Calculated properties

Calculations on Ni3Ag3Sb2 (P4mm) with MACE-MPA-0 (machine-learned potential) yield an elastic constant C44 of 15.65 GPa.

With PBEsol, we obtain for Mg2Zn3O5 (Imm2) ([100] axis strained by +2%, remaining dimensions unchanged) a mh* (harmonic average over directions) of 1.257 m_0, a total energy per atom referenced to zero strain of 2.873 meV/atom and a uniaxial stress σ (positive in tension) of 4.152 GPa.

Calculations on CdI2-type MgI2 (P-3m1) (-2% biaxial strain in the (0001) plane) with revPBE+D3(BJ) yield a calculated energy band gap of 3.6 eV.

With PBE+D3(BJ), we obtain for LiC (Immm) (+1.5% uniaxial strain parallel to [001]) a calculated energy band gap of 3.1 eV.

With PBEsol, we obtain for a sheet of TiSnS2Se2 an E_form of -0.6 eV/atom.

With MS2, we obtain for zinc-blende gallium arsenide an electron band mass of 0.05 m_0. When it is measured, the electron mass is 0.067 m_e (zinc blende, 0 K).

Calculations on InAl2F9 (P4/mmm) with mBJ yield a calculated direct band gap of 8.865 eV.

With rSCAN, we obtain for Ge5SiN8 (R-3m) ([1-100] axis strained by -3.6%, remaining dimensions unchanged) a calculated direct band gap of 2.480 eV.